Simulation summary

Compound; Symmetry; Case; Theory; Remark; Result
amorphous phase of In-Ga-Zn-O with 3:1:1 cation stoichiometry; -; "O atom (bonded to 3 In and 1 Ga; 3.27 Å from the defect) at interstitial H (charge -1; as H on metal; nearest metals In at 1.9 Å, In at 1.9 Å, Ga at 2.7 Å, Zn at 3.0 Å and Zn at 3.0 Å)"; r²SCAN; "such values missed their lab check; a learned potential made the glass; usually not the lowest form at this charge; includes a lasting rearrangement of the glass; the sign means little, as η is near 1"; "oxygen-17 quadrupolar coupling C_Q 2.42 MHz; EFG asymmetry parameter η 0.92"
OH adsorbed on bare Ta(110); -; coverage 0.81 per nm², intact; rev-vdW-DF2; "the same calculation in r2SCAN+rVV10 missed its lab check; at best metastable, as a reacted form is lower in r2SCAN+rVV10"; adsorption energy (negative if bound) -5.14 eV
HfO2 (polar orthorhombic, No. 29) doped with In and Nb on 12.5% and 12.5% of the cation sites respectively; -; stress-free, one quasi-random Hf24In4Nb4O64 cell; r²SCAN; not checked against measurements; "arithmetic mean of the Voigt and Reuss bulk moduli 188 GPa; arithmetic mean of the Voigt and Reuss shear moduli 105 GPa"
Y in place of Hf paired with a vacancy of O at the 180° domain wall on (100) in polar orthorhombic (Pca21) HfO2; -; with the tetragonal pattern kept and the polar layers in register, charge +1, defect at (0.5, 0, 0.5) and (0.25, -0.25, 0.25) of the non-polar parent's cell, 3-fold O site, one defect per 51 Å² of wall, wall moving with oxygen staying in its cation tetrahedron; PBEsol on r2SCAN+rVV10 geometries; "not checked against measurements; the wall slides freely from some places; the fixed cell favours places midway through a step; depends on the cell's width; uncorrected for its images' field, which can attract the wall"; "maximum cumulative energy rise as the domain wall passes the defect, easier direction 0.801 eV; overall activation energy for the domain wall to cross the defect, harder direction 1.027 eV"
gas-phase reaction [Re(CO)5]2 → 2 Re(CO)5; -; -; a collision-limit estimate on ωB97M(2)//PBE0-D3(BJ); "not checked against measurements; the dimer is a loose pair"; "log10 k∞ (s⁻¹), upper bound, 200 °C -9.9; log10 k∞ (s⁻¹), upper bound, 300 °C -4.5; log10 k∞ (s⁻¹), upper bound, 400 °C -0.7"
zinc-blende Si0.5Ge0.5; -; vacancy-H pair (V_Si–H_i), an ordered alloy, charge 0, spin 1/2, about Cs symmetry, nucleus: Si with 4 Ge at 2.40 to 2.41 Å, 6.08 Å from the atom with the most spin, mean of 2 alike; PBEsol on HSE06 geometries; -; site spin magnetisation (Voronoi-cell integration) 0.019 electrons
reaction Rh(Me-amd)(CO)2* → Rh(CO)2* + Me-amd* on Si-terminated MnP-type RhSi(011) (axes b < a < c); -; Me-amd: N,N'-dimethylacetamidinate; harmonic transition-state theory on r2SCAN+rVV10//rev-vdW-DF2; "the same calculation in rev-vdW-DF2 missed its lab check on barriers; no saddle, as the path falls straight to the products"; "decadic logarithm of the forward rate coefficient in s⁻¹ at 200 °C 12.7; decadic logarithm of the forward rate coefficient in s⁻¹ at 300 °C 12.7; decadic logarithm of the forward rate coefficient in s⁻¹ at 400 °C 12.6; log10 of the reactive sticking probability at 300 °C 0.0"
4H-SiC(0001), with one H on each top Si atom, after replacing 9.2 H per nm² by F; -; 0.98 nm² cell; r2SCAN+rVV10; "a rebuilt layer, which a real surface needn't reach; on the hexagonally stacked one of this polytype's two terraces"; number of broken back bonds per cell 12
SiCl2N(CH3)2* on Si-terminated C54-TiSi2(111); -; -; r2SCAN+rVV10//rev-vdW-DF2; the same calculation in rev-vdW-DF2 missed its lab check; E_f vs. CH4(g), NH3(g), SiH4(g), HCl(g) and H2(g) -1.39 eV
ordered Ge0.25Si0.75; P-4m2, no. 115; interstitial Na atom (Na_i), an ordered alloy; r²SCAN; may be far off, from a poor partition; Bader charge on Na for defect charge state q = +1 0.78 e
amorphous Ga_2Zn_1O_x; -; -; r²SCAN; a learned potential made the glass; "proportion of O atoms with CN = 2 2 %; proportion of O atoms with CN = 3 82 %; proportion of O atoms with CN = 4 16 %; proportion of O atoms with CN = 5 0 %"
single Ru adatom on Mo(110) with 0.25 ML Ag substituted into the top layer; -; -; transition-state theory on RPBE with r2SCAN+rVV10's prefactor; "not checked against measurements; the adatom is metastable, as it's lower once it enters or rearranges the surface; the added element's arrangement is assumed; the prefactor is assumed, and may be tenfold off"; "single-path rate of place exchange between adatom and surface atom at 25 °C 5e-07 s⁻¹; single-path rate of place exchange between adatom and surface atom at 100 °C 0.0031 s⁻¹; single-path rate of place exchange between adatom and surface atom at 250 °C 63 s⁻¹; single-path rate of place exchange between adatom and surface atom at 400 °C 16000 s⁻¹"
HCO adsorbed on the Ir (211) facet; -; -; rev-vdW-DF2; this method missed its lab check; ΔEf (vs. CH4(g), H2O(g), H2(g)) 0.65 eV
a shorted capacitor of tetragonal (P4mm) BaTiO3 (001) between Pt(001) electrodes; -; 25 cation planes thick, ending in TiO2, fcc Pt strained to fit the film, abrupt single-domain model; r2SCAN+rVV10; "this method missed its lab check; carriers spilled into the film in r2SCAN+rVV10, so barriers and fields reflect a pinned band edge, not the interface; includes any change in the interface's bonding"; "ΔφBn on switching P from pointing toward the electrode to pointing away from it 0.60 eV; n-type SBH difference between polarization states (away from minus toward the electrode, scaled to large film thickness) 0.72 eV; effective electrode screening length (λ_eff) 0.093 Å"
Si3H8(a) → SiH3SiHSiH3(a) + H(a) on the Si-terminated (10-12) face of TaSi2; -; -; harmonic transition-state theory on RPBE//rev-vdW-DF2; "the barrier may be too low, as DFT didn't follow the whole path; it probably has a faster way to split"; "decadic logarithm of the forward rate coefficient in s⁻¹ at 200 °C 10.9; decadic logarithm of the forward rate coefficient in s⁻¹ at 300 °C 11.4; decadic logarithm of the forward rate coefficient in s⁻¹ at 400 °C 11.8; log10 of the reactive sticking probability at 300 °C -6.3"
interstitial H in amorphous In-Zn oxide (In:Zn = 1:3); -; 153-atom sample no. 5, Fermi level at the conduction band minimum, against ½H2; HSE06; "a learned potential made the glass; the activation energy is too high, to judge by measurements; the highest saddle's energy is only estimated"; E_f + Em (lowest formation energy, long-range migration barrier), q = +1 0.15 eV
amorphous phase of In-Ga-Zn-O with 2:1:2 cation stoichiometry; -; "Ga atom (neighbours O at 1.88, 1.91 and 1.94 Å; nearest metal In at 2.99 Å; 1.81 Å from the defect) with the most spin in its sphere at an O vacancy holding one H (charge 0; as H on metal; the missing O was bonded to 3 In and 1 Ga; nearest metals Ga at 1.8 Å, In at 2.4 Å, In at 2.5 Å, In at 2.6 Å and Ga at 3.4 Å)"; r²SCAN; "a learned potential made the glass; it may ionize in a larger cell; this form is never the stable one in HSE06"; "l = 0 component of the spin population in the atom's PAW augmentation sphere 0.181 electrons; spin-up minus spin-down p occupancy of the atom's PAW sphere 0.131 electrons; d-projected spin population within the atomic PAW sphere -0.003 electrons"
scandium trialuminide; Pm-3m, no. 221; glide on (111) with slip vector 1/2[1-10], between atomic planes 2.36 Å apart; LDA on r2SCAN geometries; not checked against measurements; unstable stacking energy, atoms relaxed laterally as well as along the fault normal 724 mJ/m²
5-layer stack of BN in Ab Ba Ac Ba Ab stacking; -; sites lettered from the bottom, anions in capitals; r2SCAN+rVV10; -; "out-of-plane distance between the interfacial atomic planes of layers 1 and 2 from the bottom 3.285 Å; out-of-plane distance between the interfacial atomic planes of layers 2 and 3 from the bottom 3.261 Å; out-of-plane distance between the interfacial atomic planes of layers 3 and 4 from the bottom 3.261 Å; out-of-plane distance between the interfacial atomic planes of layers 4 and 5 from the bottom 3.285 Å"
the reaction Ru(dmbd)(CO)3* + O* → Ru(CO)3* + CH3C(CH2)C(CH3)CH2O* on Ru(10-15); -; dmbd: 2,3-dimethylbutadiene; harmonic transition-state theory on RPBE//rev-vdW-DF2; only an estimate, as no saddle converged; "base-10 logarithm of the per-site forward rate constant in s⁻¹ at 200 °C and unit coverages -9.8; base-10 logarithm of the per-site forward rate constant in s⁻¹ at 300 °C and unit coverages -5.2; base-10 logarithm of the per-site forward rate constant in s⁻¹ at 400 °C and unit coverages -2.0; lg(k_rev/s⁻¹) at 300 °C, site-normalised, unit coverages -13.1"
InTaS2; P6_3/mmc, no. 194; r2SCAN structure; HSE06 + Boltzmann transport with a constant mean free path; "the same calculation in r2SCAN missed its lab check; without dispersion, so weakly bound layers or chains may lie too far apart; so anisotropic that a polycrystal's value can lie far from the mean"; "low-field ordinary Hall constant at 295 K for a field applied along the a direction (positive if hole-like) 4.37 ×10⁻¹⁰ m³/C; ordinary weak-field Hall coefficient at 295 K with the field along the c axis (negative for electron-like carriers) -2.59 ×10⁻¹⁰ m³/C; ordinary ⟨RH⟩ (295 K, B → 0, orientation average) 2.05 ×10⁻¹⁰ m³/C"
gaseous HfF4(thf)⁻; -; doublet, anion of: tetrafluoro(tetrahydrofuran)hafnium; ωB97X-D3(BJ); the ion is at best metastable; Hirshfeld spin population on the tetrahydrofuran ligand 0.04
aqueous-phase reaction between HF and GeH(OH)2(SiH3) forming GeHF(OH)2 and SiH4; -; undissociated molecules at 1 mol/L in pure water, no explicit solvent; r2SCAN-D4/SMD//B3LYP-D4; "checked against only a few measurements; the continuum hydrates HF too weakly"; Gibbs free energy of reaction at 25 °C -70.3 kJ mol⁻¹
amorphous indium-zinc oxide (1:1 In:Zn); -; "Zn atom (bonded to 3 O; to 4 O without the defect; 1.73 Å from the defect) at an O vacancy (charge 0; the missing O was bonded to 1 In and 3 Zn; nearest metals In at 1.7 Å, Zn at 1.7 Å, Zn at 1.7 Å, Zn at 2.6 Å and Zn at 3.3 Å)"; HSE06 on r2SCAN geometries; "such values missed their lab check; a learned potential made the glass"; nuclear quadrupole coupling constant C_Q of ⁶⁷Zn 19.5 MHz
aqueous cleavage of the Zn-O bond of Zn(OH)(H2O)2-OIn(OH)2(H2O) (a cluster model of an oxide of In, Ga, Zn or Sn, such as IGZO or ITO) by acid hydrolysis with H3O⁺; -; 3 further explicit waters, etchant at 1 mol/L, hydrolysis; LC-ωPBE-D3(BJ)/SMD//B3LYP-D4; "this method missed its lab check; the change with temperature is unreliable; the metal has fewer neighbors than in many solids, so may react far more easily than its film; the metal may hold too few waters; ωB97M-V's barriers on metals are below measured ones; forms with a further bridge, which can be much lower, were left out"; "log10 of the Eyring rate constant per bond (s⁻¹) at 80 °C and 1 M etchant 8.3; log10 of the Eyring rate constant per bond (s⁻¹) at 160 °C and 1 M etchant 9.0"
elementary step Co(CO)(NO)* → Co(NO)* + CO* on the Co/Si termination of CoSi(100) in the presence of 15.4 preadsorbed Si atoms/nm²; -; 1.17 nm² cell; r2SCAN+rVV10//rev-vdW-DF2; "the same calculation in rev-vdW-DF2 missed its lab check on clean surfaces' barriers; the surface itself rearranges; the slab's lower magnetic state isn't used"; reverse activation barrier from the separately adsorbed products 1.33 eV
gaseous Ge(SiMe3)Cl3; -; name: trichloro(trimethylsilyl)germane; ωB97X-D3(BJ); -; ZPE 3.180 eV
amorphous phase of In-Ga-Zn-O with 2:1:3 cation stoichiometry; -; Zn atom (bonded to 3 O at 1.85 to 2.09 Å), defect-free, quenched sample 1; HSE06 on r2SCAN geometries; "such values missed their lab check; a learned potential made the glass; the sign means little, as η is near 1"; nuclear quadrupole coupling constant C_Q of ⁶⁷Zn -47.3 MHz
gas-phase dissociation NbF5(CO)⁺ (rearranged) → NbF5⁺ + CO; -; -; ωB97M-V//ωB97X-D3(BJ); not checked against measurements; 0 K dissociation energy 1.68 eV
reaction Ti(CH3CH(CH2)CH3)(CH3)Cl2* → Ti(CH3C(CH2)CH3)(CH3)Cl2* + H* on Al-terminated γ-TiAl(110); -; -; rev-vdW-DF2; further bonds break past the saddle; "stretched C-H bond length in the TS geometry (bond breaking) 1.53 Å; transition-state imaginary-mode wavenumber with immobile slab atoms, sign dropped 490 1/cm; net adsorbate charge at the transition state from Bader analysis -1.52 e; zero-point energy correction to the forward activation energy -0.13 eV"
gaseous RuH⁺; -; quintet, cation of: ruthenium monohydride; PBE0-D3(BJ)//ωB97X-D3(BJ); a ground state's spin is unsure; ΔE(quintet → triplet) excluding zero-point energy 0.06 eV
polar o-phase (Pca21) ZrO2 (001) film with 8 layers of metal ions and vacuum on both sides; -; polar axis c, with 2 × (O replaced by 2 F) on each face per 27 Å² cell, faces named by its polarization as cut; r2SCAN on r2SCAN+rVV10 geometries; "not checked against measurements; the film left that phase as it relaxed, and what it became depends on the search"; "surface excess energy per unit area, averaged over the top and bottom surfaces and referenced to the crystal and free HF and H2O at 0 K -1.595 J/m2; E − E_ref (ref.: bulk monoclinic P21/c with isolated HF and H2O at 0 K) -282.3 meV per cation; E_vac(P+ face) − E_vac(P− face) 0.01 eV"